Q: What does r²SCAN give for MoNiB (Pnma)?
A: The net magnetic moment is 0.00 μB per atom.